With HSE06 hybrid DFT, we obtain for a substitutional carbon impurity at the oxygen site paired with a substitutional indium impurity at the hafnium site (CO–InHf) in monoclinic HfO2 in No. 14 (charge 0, spin 1/2, on the O site with 3 Hf at a mean 2.08 Å, about C1 symmetry, nucleus: O with 3 Hf at 2.05 to 2.10 Å, 2.82 Å from the atom with the most spin) a net p spin on the atom (in its PAW sphere) of 0.016 electrons.
With HSE06 hybrid DFT, we obtain for a substitutional magnesium impurity at the zirconium site paired with a substitutional silicon impurity at the zirconium site (MgZr–SiZr) in m-ZrO2 (charge -1, spin 1/2, about C1 symmetry, nucleus: O with 1 Si at 1.60 Å, 1 Zr at 2.10 Å and 1 Mg at 2.18 Å, 2.7 Å from the atom with the most spin) (remark: this charge is never the stable one) a net p spin on the atom (in its PAW sphere) of 0.024 electrons.